Simulation summary

With HSE06, we obtain for the Ge-Ta pair (Ge_{Zr}–Ta_{Zr}) in monoclinic zirconia (No. 14) (charge 0, spin 1/2, about C1 symmetry, nucleus: O with 1 Ta at 2.07 Å and 2 Zr at 2.12 to 2.20 Å, 2.61 Å from the atom with the most spin) (remark: this charge is never the stable one) a net p spin on the atom (in its PAW sphere) of 0.036 electrons.
With HSE06, we obtain for Lu on Hf's site in HfO2 (Pca21) (charge 0, spin 1/2, about C1 symmetry, nucleus: O with 3 Hf at 2.05 to 2.15 Å, 2.72 Å from the atom with the most spin) (remark: a lower, rearranged state exists; the defect's images may have set the spin's place; the electron may be partly the host's own) a net p spin on the atom (in its PAW sphere) of 0.029 electrons.
With HSE06, we obtain for the Li-Si pair (Li_{Ga}–Si_{Ga}) in β-gallium oxide (charge +1, spin 1, on the Ga site with 4 O at a mean 1.84 Å and the Ga site with 4 O at a mean 1.84 Å, about C1 symmetry, nucleus: O with 2 Ga at 1.90 to 2.01 Å and 1 Li at 1.95 Å, 2.95 Å from the atom with the most spin) a net p spin on the atom (in its PAW sphere) of 0.674 electrons.
Calculations on Si on Al's site next to a vacancy of N in wurtzite AlN (P63mc) (charge +1, spin 1/2, about Cs symmetry, nucleus: N with 4 Al at 1.88 to 1.90 Å, 4.88 Å from the atom with the most spin, mean of 2 alike) with HSE06 yield a net p spin on the atom (in its PAW sphere) of 0.024 electrons.